## bare Pnma-NiSi(010) (shortest cell edge along b), C atom (in C4H10Al; bonded to 3 H and C; one of 2 alike) of reacted AlEt3 (split into C4H10Al (on Ni) and C2H5 (on Si)), areal coverage of 0.89 per square nanometer
PBEsol ΔSCF on r2SCAN+rVV10 geometries results
remark: its lab check passed, but had no case like this; the thin slab distorts; the surface is metastable, as it has a lower form; other products may be lower
core-level C 1s binding energy (from the Fermi level, calibrated to one measured line): 284.50 eV